According to PET-OMAD-S (machine-learned potential), monoclinic In2SbBi (P21/m) ((001) in-plane biaxial strain of +0.8%) has a strain energy of 0.387 meV per atom and a ⟨σ_∥⟩ (tension positive) of 0.254 GPa.
According to SevenNet-0 (machine-learned potential), orthorhombic TiBaTe2H2 (Pmm2) ((100) in-plane biaxial strain of +0.75%) has a strain energy of 0.706 meV per atom and a ⟨σ_∥⟩ (tension positive) of 0.724 GPa.
At the EAM (force field) level, monoclinic Cu4Ni (C2/m) ((001) in-plane biaxial strain of +3%) shows a strain energy of 9.776 meV per atom and a ⟨σ_∥⟩ (tension positive) of 3.927 GPa.
At the PET-OMAD-S (machine-learned potential) level, rhombohedral ordered PdSe0.75S1.25 (R3) ((0001) in-plane biaxial strain of +0.8%) shows a strain energy of 0.834 meV per atom and a ⟨σ_∥⟩ (tension positive) of 0.904 GPa.
According to MACE-MPA-0 (machine-learned potential), L12 FeNi3 ((001) in-plane biaxial strain of +2%) has a strain energy of 7.346 meV per atom and a ⟨σ_∥⟩ (tension positive) of 4.991 GPa.
According to MACE-MPA-0 (machine-learned potential), monoclinic Bi3Sb (Pm) (uniaxial strain ε = +1.5% along [001]) has a strain energy of 1.017 meV per atom and a σ_uniaxial (tensile > 0) of 0.593 GPa.
According to revPBE+D3(BJ), rhombohedral ZnPbSe2 (R-3m) ((0001) in-plane biaxial strain of -3.6%) has a strain energy of 18.73 meV per atom and a ⟨σ_∥⟩ (tension positive) of -3.747 GPa.
At the EAM (force field) level, orthorhombic PbMg (Pmma) (+2% [010] uniaxial strain, lateral dimensions fixed) (remark: doubtful: it relaxed to a cell whose proportions differ from the given one's by over 8%) shows a strain energy of 1.914 meV per atom and a σ_uniaxial (tensile > 0) of 1.157 GPa.
At the PET-OMat-S+D3(BJ) (machine-learned potential) level, cubic TiZrSr2O6 (Fm-3m) ((111) in-plane biaxial strain of -1%) shows a strain energy of 2.467 meV per atom and a ⟨σ_∥⟩ (tension positive) of -3.058 GPa.
At the PET-OMat-S (machine-learned potential) level, FePtPdNi (Pmmm) (-1.5% biaxial strain in the (010) plane) shows a strain energy of 4.360 meV per atom and a ⟨σ_∥⟩ (tension positive) of -3.323 GPa.
According to PBE+D3(BJ), monoclinic ordered P2S1.5Se1.5 (Cm) ((001) in-plane biaxial strain of -1.2%) has a strain energy of 2.024 meV per atom and a ⟨σ_∥⟩ (tension positive) of -1.159 GPa.
At the MACE-MPA-0 (machine-learned potential) level, orthorhombic Ta2O5 (Pmm2) (uniaxial strain ε = -0.5% along [100]) (remark: doubtful) shows a strain energy of 0.684 meV per atom and a σ_uniaxial (tensile > 0) of -3.430 GPa.
At the MACE-MPA-0 (machine-learned potential) level, rhombohedral Ga3In4P2As5 (R3m) (+2.4% biaxial strain parallel to (0001), zero out-of-plane strain) shows a strain energy of 11.81 meV per atom and a ⟨σ_∥⟩ (tension positive) of 2.838 GPa.
According to LDA, orthorhombic Na2KCl3 (Immm) (uniaxial strain ε = +2% along [100]) has a strain energy of 0.903 meV per atom and a σ_uniaxial (tensile > 0) of 0.628 GPa.
At the PBEsol level, tetragonal Bi2O2Se (I4/mmm) (-2.4% [001] uniaxial strain, lateral dimensions fixed) shows a strain energy of 4.744 meV per atom and a σ_uniaxial (tensile > 0) of -3.287 GPa.
According to PET-MAD-S 1.6 (machine-learned potential), rhombohedral AlCu2Ag2 (R3m) (+3.6% [0001] uniaxial strain, lateral dimensions fixed) has a strain energy of 9.627 meV per atom and a σ_uniaxial (tensile > 0) of 5.595 GPa.